Computed values

- isolated Nb impurity in polar HfO2 at Δμ(O) = −2 eV: VASP (PBEsol, Makov-Payne) relaxation energy of the first electron 0.791 eV, optical depth of the first electron 2.18 eV, binding energy 0.000 eV